TASK run on an O vacancy with added H near the interface of amorphous Al2O3 on bixbyite In2O3(001), 1.2 Å into the amorphous Al2O3 from interface 1 (remark: one site in one model; the passivant doesn't stay bonded at the defect; includes a wider rearrangement of the stack; its depth differs with its charge; the same calculation in HSE06 missed its lab check) finished: ε(+3/+1) − E_VBM of bixbyite In2O3 = 2.11 eV